Computed values

1. Ce1 Ga6 Ir2 La1 in Amm2, +1% biaxial strain in the (001) plane: HSE06 hybrid DFT density of states within about 0.2 eV of the Fermi energy 0.568 states/eV per atom, E_strained − E_unstrained 1.091 meV per atom, average in-plane stress (tensile positive) 0.913 GPa
2. Ca2Rh3Cd in R-3m, on the lattice of Ca2Rh3Zn: r2SCAN meta-GGA density of states within about 0.2 eV of the Fermi energy 0.605 states/eV per atom
3. Ag1 Bi1 Cu1 in P6₃mc, on the lattice of CuInBi: vdW-DF3-opt2 density of states within about 0.2 eV of the Fermi energy 0.454 states/eV per atom
4. ScAgCuGa in F-43m: DFT (PBEsol) density of states within about 0.2 eV of the Fermi energy 0.357 states/eV per atom, mean carrier speed at the Fermi energy 6.083 10⁵ m/s, G_H 25.96 GPa, VRH Young's modulus 72.30 GPa, elastic constant C11 125.4 GPa, elastic constant C12 105.3 GPa
5. ScB4N5 in I-4m2: r2SCAN meta-GGA density of states within about 0.2 eV of the Fermi energy 0.091 states/eV per atom
6. FeB-type TiSi in Pnma, +1.6% biaxial strain in the (100) plane, other dimensions held: DFT (PBEsol) density of states within about 0.2 eV of the Fermi energy 0.312 states/eV per atom, E_strained − E_unstrained 8.630 meV per atom, average in-plane stress (tensile positive) 5.721 GPa
7. Ag2 Ba1 Ca1 Sn2 in Imm2: r2SCAN+SOC density of states within about 0.2 eV of the Fermi energy 0.272 states/eV per atom
8. Hf2 O1 Ti2 in P3̄m1, on the lattice of Hf2Zr2O: TPSS density of states within about 0.2 eV of the Fermi energy 0.965 states/eV per atom